a-Si44H38B18 (mass density 1.761 g cm⁻³)
functional: r2SCAN+rVV10
remark: a learned potential made the glass
Young's modulus: 60.2 GPa
mean number of nearest neighbours: 4.40
mean bond length: 2.173 angstrom
formation energy: 0.164 eV/atom
pressure P: -0.19 GPa

a-Si70N24O6 (mass density 2.441 g cm⁻³)
functional: r2SCAN+rVV10
remark: a learned potential made the glass
Young's modulus: 133 GPa
mean number of nearest neighbours: 3.60
mean bond length: 2.083 angstrom
formation energy: -0.482 eV/atom
pressure P: -2.9 GPa

a-Si72H28 (mass density 2.260 g cm⁻³)
functional: r2SCAN+rVV10
remark: a learned potential made the glass
Young's modulus: 96.5 GPa
mean bond length: 2.323 angstrom
formation energy: 0.239 eV/atom
pressure P: 5.2 GPa

amorphous Si91C9 at 2.293 g/cm³
functional: r2SCAN+rVV10
remark: a learned potential made the glass
Young's modulus: 123 GPa
mean bond length: 2.302 angstrom
formation energy: 0.294 eV/atom
pressure P: -2.7 GPa

amorphous Si68H20N12 at 2.341 g/cm³
functional: r2SCAN+rVV10
remark: a learned potential made the glass
Young's modulus: 109 GPa
mean number of nearest neighbours: 3.83
mean bond length: 2.192 angstrom
formation energy: -0.00663 eV/atom
pressure P: 2.9 GPa

amorphous Si90C10 at 2.368 g/cm³
functional: r2SCAN+rVV10
remark: a learned potential made the glass
Young's modulus: 133 GPa
mean number of nearest neighbours: 4.00
mean bond length: 2.281 angstrom
formation energy: 0.264 eV/atom
pressure P: -1.4 GPa

a-Si46N39C15 (mass density 2.568 g cm⁻³)
functional: r2SCAN+rVV10
remark: a learned potential made the glass
Young's modulus: 217 GPa
mean bond length: 1.833 angstrom
formation energy: -0.584 eV/atom
pressure P: -11 GPa

a-Si59H26N15 (mass density 2.292 g cm⁻³)
functional: r2SCAN+rVV10
remark: a learned potential made the glass
Young's modulus: 102 GPa
mean number of nearest neighbours: 3.80
mean bond length: 2.139 angstrom
formation energy: -0.104 eV/atom
pressure P: 2.6 GPa

amorphous Si40N39B14O7 at 2.405 g/cm³
functional: r2SCAN+rVV10
remark: a learned potential made the glass
Young's modulus: 159 GPa
mean bond length: 1.804 angstrom
formation energy: -0.901 eV/atom
pressure P: -4.5 GPa

a-Si44N34H14O8 (mass density 2.745 g cm⁻³)
functional: r2SCAN+rVV10
remark: a learned potential made the glass
Young's modulus: 181 GPa
mean bond length: 1.822 angstrom
formation energy: -0.909 eV/atom
pressure P: 2.4 GPa

a-Si84C16 (mass density 2.512 g cm⁻³)
functional: r2SCAN+rVV10
remark: a learned potential made the glass
Young's modulus: 144 GPa
mean bond length: 2.219 angstrom
formation energy: 0.247 eV/atom
pressure P: -0.47 GPa

a-Si78H22 (mass density 2.140 g cm⁻³)
functional: r2SCAN+rVV10
remark: a learned potential made the glass
Young's modulus: 89.8 GPa
mean number of nearest neighbours: 4.00
mean bond length: 2.338 angstrom
formation energy: 0.221 eV/atom
pressure P: 2.1 GPa

a-B50C33Si10O7 (mass density 2.273 g cm⁻³)
functional: r2SCAN+rVV10
remark: a learned potential made the glass
Young's modulus: 223 GPa
mean bond length: 1.695 angstrom
formation energy: -0.0383 eV/atom
pressure P: -4.8 GPa

amorphous B39Si37N24 at 2.796 g/cm³
functional: r2SCAN+rVV10
remark: a learned potential made the glass
Young's modulus: 231 GPa
mean number of nearest neighbours: 4.25
mean bond length: 1.871 angstrom
formation energy: -0.205 eV/atom
pressure P: 5.5 GPa

a-B53C20Si20O7 (mass density 2.024 g cm⁻³)
functional: r2SCAN+rVV10
remark: a learned potential made the glass
Young's modulus: 133 GPa
mean bond length: 1.798 angstrom
formation energy: 0.0807 eV/atom
pressure P: -3.9 GPa

amorphous B69H21N10 at 1.824 g/cm³
functional: r2SCAN+rVV10
remark: a learned potential made the glass
Young's modulus: 163 GPa
mean number of nearest neighbours: 5.22
mean bond length: 1.744 angstrom
formation energy: -0.0839 eV/atom
pressure P: -2.4 GPa

a-Si89C11 (mass density 2.229 g cm⁻³)
functional: r2SCAN+rVV10
remark: a learned potential made the glass
Young's modulus: 116 GPa
mean bond length: 2.294 angstrom
formation energy: 0.299 eV/atom
pressure P: -4.4 GPa

a-Si50H50 (mass density 2.073 g cm⁻³)
functional: r2SCAN+rVV10
remark: a learned potential made the glass
Young's modulus: 75.5 GPa
mean number of nearest neighbours: 4.01
mean bond length: 2.304 angstrom
formation energy: 0.214 eV/atom
pressure P: 8.0 GPa

a-Si71B29 (mass density 2.442 g cm⁻³)
functional: r2SCAN+rVV10
remark: a learned potential made the glass
Young's modulus: 148 GPa
mean number of nearest neighbours: 4.40
mean bond length: 2.161 angstrom
formation energy: 0.308 eV/atom
pressure P: 0.19 GPa

a-Si66N29H5 (mass density 2.686 g cm⁻³)
functional: r2SCAN+rVV10
remark: a learned potential made the glass
Young's modulus: 155 GPa
mean number of nearest neighbours: 3.71
mean bond length: 2.046 angstrom
formation energy: -0.359 eV/atom
pressure P: 2.6 GPa

a-Si53N20H18C9 (mass density 1.993 g cm⁻³)
functional: r2SCAN+rVV10
remark: a learned potential made the glass
Young's modulus: 83.6 GPa
mean bond length: 2.039 angstrom
formation energy: -0.167 eV/atom
pressure P: -2.2 GPa

a-C45Si39B16 (mass density 2.474 g cm⁻³)
functional: r2SCAN+rVV10
remark: a learned potential made the glass
Young's modulus: 236 GPa
mean bond length: 1.885 angstrom
formation energy: 0.207 eV/atom
pressure P: -11 GPa

a-Si47B26C16H11 (mass density 2.463 g cm⁻³)
functional: r2SCAN+rVV10
remark: a learned potential made the glass
Young's modulus: 165 GPa
mean bond length: 2.021 angstrom
formation energy: 0.268 eV/atom
pressure P: -0.12 GPa

a-N55Si45 (mass density 2.775 g cm⁻³)
functional: r2SCAN+rVV10
remark: a learned potential made the glass
Young's modulus: 230 GPa
mean bond length: 1.793 angstrom
formation energy: -0.976 eV/atom
pressure P: -8.4 GPa

a-B73H17N10 (mass density 2.525 g cm⁻³)
functional: r2SCAN+rVV10
remark: a learned potential made the glass
Young's modulus: 397 GPa
mean number of nearest neighbours: 5.56
mean bond length: 1.730 angstrom
formation energy: 0.0364 eV/atom
pressure P: 16 GPa

amorphous C72Si28 at 2.486 g/cm³
functional: r2SCAN+rVV10
remark: a learned potential made the glass
Young's modulus: 209 GPa
mean number of nearest neighbours: 3.46
mean bond length: 1.731 angstrom
formation energy: 0.487 eV/atom
pressure P: 0.084 GPa

a-Si76N24 (mass density 2.412 g cm⁻³)
functional: r2SCAN+rVV10
remark: a learned potential made the glass
Young's modulus: 135 GPa
mean number of nearest neighbours: 3.75
mean bond length: 2.141 angstrom
formation energy: -0.215 eV/atom
pressure P: -2.1 GPa

a-Si50N10H40 (mass density 1.798 g cm⁻³)
functional: r2SCAN+rVV10
remark: a learned potential made the glass
Young's modulus: 47.5 GPa
mean bond length: 2.196 angstrom
formation energy: -0.0371 eV/atom
pressure P: 0.35 GPa

a-B46Si28H20N6 (mass density 1.614 g cm⁻³)
functional: r2SCAN+rVV10
remark: a learned potential made the glass
Young's modulus: 63.9 GPa
mean number of nearest neighbours: 4.83
mean bond length: 1.928 angstrom
formation energy: 0.0840 eV/atom
pressure P: -1.2 GPa

a-B39H35N26 (mass density 2.630 g cm⁻³)
functional: r2SCAN+rVV10
remark: a learned potential made the glass
Young's modulus: 397 GPa
mean number of nearest neighbours: 4.20
mean bond length: 1.575 angstrom
formation energy: -0.329 eV/atom
pressure P: 33 GPa

amorphous Si60H22N18 at 2.321 g/cm³
functional: r2SCAN+rVV10
remark: a learned potential made the glass
Young's modulus: 111 GPa
mean number of nearest neighbours: 3.78
mean bond length: 2.108 angstrom
formation energy: -0.170 eV/atom
pressure P: 2.2 GPa

a-Si69H22N9 (mass density 2.004 g cm⁻³)
functional: r2SCAN+rVV10
remark: a learned potential made the glass
Young's modulus: 78.8 GPa
mean number of nearest neighbours: 3.85
mean bond length: 2.264 angstrom
formation energy: 0.0564 eV/atom
pressure P: -1.6 GPa